crystal; symmetry; system; method; remark; initial-state Zn 2p binding-energy shift from the perfect crystal (one atom 3.0 Å from the defect's centre, the lower in value of 2 sorts there) [eV]; initial-state Zn 2p binding-energy shift from the perfect crystal (one atom 3.0 Å from the defect's centre, the higher in value of 2 sorts there) [eV]; initial-state Zn 2p binding-energy shift from the perfect crystal (one atom 3.1 Å from the defect's centre) [eV]; initial-state Zn 2p binding-energy shift from the perfect crystal (one atom 3.2 Å from the defect's centre) [eV]; initial-state Zn 2p binding-energy shift from the perfect crystal (one atom 3.4 Å from the defect's centre) [eV]; initial-state Zn 2p binding-energy shift from the perfect crystal (one atom 3.5 Å from the defect's centre, the lower in value of 2 sorts there) [eV]
wurtzite OZn; P63mc, no. 186; Ag_Zn–S_O pair, defect charge of +3; DFT-r2SCAN; such values missed their lab check, which had only other elements; 2.11; 2.33; 2.04; 1.80; 1.57; 0.91